DFT results

Compound  Symmetry  System  Functional  Remark  Result
RbGeCl₃(100) surface  P2₁/m, #11  film 16.4 angstroms in thickness  DFT-PBEsol  -  ionization energy 5.82 eV
ordered In₀.₂Al₀.₈Sb  Cm, #8  -  DFT-PBE  -  lattice constant a 7.730 Å; lattice constant b 4.463 Å; lattice constant c 18.40 Å
w-BN  P63mc  (10-10) surface, 6.6 Å film  DFT-r2SCAN  -  surface energy -0.44 J/m2
PbLa₂TiO₆  R3̄, #148  bismuth on the titanium site (Bi_Ti), site fraction 1/4  PBEsol+U  doubtful  net spin moment of the cell 0.328 μB; largest spin moment on one atom 0.047 μB
ordered GaTe₀.₅Se₀.₅  Cm, #8  -  PBE+D3(BJ)  -  formation energy -0.43 eV/atom
SnP₂O₆  R3, #146  silicon on the phosphorus site (Si_P) (site 1 of 2), dopant: Si, 25%  HSE06@PBE  doubtful  computed widest gap near the Fermi level 1.533 eV
Be3Ti  C2/m  -  r2SCAN+rVV10  -  density of states within about 0.4 eV of the Fermi level 0.333 states/eV per atom; spin polarisation near the Fermi level 1.79 %; largest spin moment on one atom 0.758 μB
Zr₂InC MAX phase  -  boron on the carbon site (B_C), site fraction 1/8  LAK  -  density of states within about 0.4 eV of the Fermi level 0.307 states/eV per atom